Calculated properties

Q: What does DFT (PBEsol) give for the H_O defect in tetragonal zircon bismuth vanadium tetraoxide (sublattice concentration 1/24)?
A: The cell spin magnetic moment is 1 μB and the highest spin magnetic moment among all atomic sites is 0.593 μB.

Task: estimate the r2SCAN+SOC result for B1 Mo4 Si1(110) (space group P4/mcc) (8.1 Å thick layer).
Answer: WF 4.17 eV

Q: What does DD-r2SCANH give for the As_Te defect (next to 4 Cd) in Cd3 Mg3 Se4 Te2 (space group P3m1) (sublattice concentration 1/8)?
A: The computed gap between the highest occupied and lowest unoccupied levels is 0.000 eV.

Task: estimate the DFT (r2SCAN) result for the neutral v_Ag defect (site 1 of 3) in Ag5 Ir1 Sc6 (space group C2/m) (36-atom cell, μ_i = μ_i(pure element)).
Answer: energy of formation 1.01 eV

Q: What does DFT (r2SCAN) give for Co8 Mn4 Pb3 Sb1 (space group Pm-3m)?
A: The E_f is 0.07 eV atom⁻¹.

Q: What does DFT (PBEsol) give for Au2 Ni1 (space group C2/m)?
A: The shortest interatomic contact is 2.439 Å.

Q: What does DFT (PBEsol) give for ordered Ge0.5Si2.5C(11-20) (space group P3m1) (8.4 Å thick layer)?
A: The computed band-gap energy is 0.00 eV.

Q: What does PBEsol+DMFT give for Cu1 Ni2(100) (space group C2/c) (9.5 Å thick layer)?
A: The maximum long-time d-shell magnetic moment in the paramagnetic phase is 0.793 μB, the instantaneous d-shell moment (maximum over sites) is 1.032 μB and the quasiparticle mass renormalization is 5.830.

Task: estimate the PET-OMat-S+D3(BJ) (machine-learned potential) result for Al4 As6 In4 N1 P1 (space group I-42m).
Answer: longitudinal acoustic velocity (polycrystalline average) 4.897 km s⁻¹, transverse acoustic velocity v_T in polycrystalline form 2.634 km s⁻¹ and elastic Debye temperature θ_D 306.3 K

Task: estimate the DFT (r2SCAN) result for the (010) surface of La6P5S (space group C2/m) (12.6 Å film).
Answer: WF 2.90 eV

Q: What does hybrid DFT (HSE06) give for the Ni_Pt defect in Au1 Ca2 Pt1 (space group Amm2) (sublattice concentration 1/6)?
A: The electronic DOS in a window of about ±0.4 eV centered on the Fermi energy is 0.328 states/eV per atom.

Task: estimate the DFT (r2SCAN) result for the (100) surface of Pd2PtSn2 (space group Cmc21) (4.3 Å film).
Answer: average nearest-neighbor distance 2.719 Å, vertical distance between the film's topmost and bottommost nuclei 3.731 Å and shortest interatomic contact 2.697 Å